| Crystal | Symmetry | Case | Functional | Remark | Result |
|---|---|---|---|---|---|
| Sr₂ScBiO₆ | No. 14 | - | DFT (LDA) | - | calculated widest DOS gap near the Fermi level EF 1.990 eV; calculated electronic gap between occupied and empty levels 1.990 eV |
| CaMg₂Cu₂ | No. 12 | - | DFT-PBEsol | - | density of states N(E) averaged over approximately EF ± 0.4 eV 0.454 states/eV per atom |
| Hg₃S₂Se (010) surface | No. 9 | film thickness 6.3 Å | Stillinger-Weber (force field) | - | γ_surf 0.60 J m-2 |
| AuCuGa₂O₄ (112̄0) surface | No. 187 | film thickness 7.5 Å | HISS+SOC | - | valence band maximum below the vacuum level 5.18 eV |
| Ti5Sn | - | (100) film, about 8 Å thick, with Zr for the outermost Ti | HISS | - | work function φ 4.12 eV |
| AgAl₃AsPTe₂ | No. 24 | - | DFT-PBEsol | - | harmonic average of the effective mass of holes over crystal directions 0.623 m₀; mixing enthalpy with respect to P4̄m2 AgAl₃As₂Te₂ and P4̄m2 AgAl₃P₂Te₂ 0.501 meV per atom |
| ordered In₀.₇₅Ga₀.₂₅As (112̄0) surface | No. 156 | film thickness 6.3 Å | HISS+SOC | - | valence band maximum below the vacuum level 5.76 eV |
| Cs₂CuAgO₂ | No. 69 | - | DFT-HSE06 | - | crystallographic density Dx 4.919 g cm⁻³; mean NN distance 2.253 Å; unit-cell edge length a 6.213 Å; b lattice parameter 13.80 Å; cell length c 14.78 Å; mean Ag–neighbor distance (2 nearest neighbors) 2.074 Å |
| LaPS | Pnma | Si substituting for P, 1 in 8 | optB88-vdW | doubtful: it includes the strain energy of another functional's geometry | ΔE_sub 1.14 eV |
| Sn2S3Te | P1 | neutral S vacancy (site 2 of 6), 24-atom cell, from the pure elements | r2SCAN+rVV10 | doubtful: it includes the strain energy of another functional's geometry | defect formation energy 1.98 eV |
| SrNi2Zn3 | P6/mmm | - | PET-OMat-S (machine-learned potential) | - | Hill-averaged shear modulus GH 36.14 GPa; polycrystalline Young's modulus (Hill) 93.84 GPa; C11 110.9 GPa; C12 44.93 GPa; C13 65.59 GPa; C33 137.2 GPa |
| TaMo₆ (112̄0) surface | No. 148 | film thickness 17.6 Å | DFT-HSE06 | - | calculated energy gap 0.00 eV |
| Sc₄RhGa₃ (110) surface | No. 123 | film thickness 4.7 Å | r2SCAN+SOC | - | work function φ 3.74 eV |
| KRhTe₂ | No. 164 | Ir_Rh, 1 out of 9 | MACE-MPA-0 (machine-learned potential) | - | ΔE_sub 0.41 eV |
| NaO4I | C2/c | (001) surface, 11.7 Å film | DFT-r2SCAN | - | valence band maximum below the vacuum level 8.67 eV |
| HfW₂O₈ (hafnium tungstate) | No. 164 | Mo_W, 1 out of 6 | DFT-r2SCAN | - | unit-cell edge length a 5.860 Å; cell length c 6.139 Å; average of the 4 shortest interatomic distances from the doping site 1.765 Å; relative variation of the volume per atom -0.008 % |